compound & symmetry & case & functional & remark & result \\
\hline
aluminum nitride (AlN) & - & carbon–vacancy defect pair (C(N)–V(N)), in the lowest form on its migration path & HSE06 & a rival form or path lies close; not checked against measurements & algebraically smallest eigenvalue of Pij, the elastic dipole tensor, in the 0 charge state (positive if the crystal expands) 1.3 eV; middle principal value of the elastic dipole tensor Pij at q = 0 (positive = expands the crystal) 4.1 eV; maximum eigenvalue of the elastic dipole tensor Pij for q = 0 (positive = expansive) 5.7 eV \\
β-silicon nitride & - & oxygen–oxygen defect pair (O(N)–O(i)), in its lowest form at each charge & HSE06 & not checked against measurements & lowest diagonal component of the elastic dipole tensor in its principal axes, for charge state -1 and a Fermi level at the valence band edge (positive if it swells the crystal) -3.2 eV; elastic dipole tensor, middle principal component, q = -1, EF at VBM, positive if the defect expands the lattice -0.3 eV; largest elastic dipole eigenvalue at charge -1, Fermi energy at the valence-band maximum (positive if the lattice expands) 12.5 eV \\
HfZrO4 & Pc & Au on Hf's site, an ordered alloy, in its lowest form at each charge & HSE06 & not checked against measurements & lowest diagonal component of the elastic dipole tensor in its principal axes, for charge state -1 and a Fermi level at the valence band edge (positive if it swells the crystal) -8.0 eV; elastic dipole tensor, middle principal component, q = -1, EF at VBM, positive if the defect expands the lattice 1.1 eV; largest elastic dipole eigenvalue at charge -1, Fermi energy at the valence-band maximum (positive if the lattice expands) 10.8 eV \\
diamond cubic Si & Fd-3m & interstitial C, in the lowest form on its migration path & HSE06 & the same calculation in r2SCAN missed its lab check & algebraically smallest eigenvalue of Pij, the elastic dipole tensor, in the 0 charge state (positive if the crystal expands) -5.0 eV; middle principal value of the elastic dipole tensor Pij at q = 0 (positive = expands the crystal) 4.2 eV; maximum eigenvalue of the elastic dipole tensor Pij for q = 0 (positive = expansive) 15.0 eV \\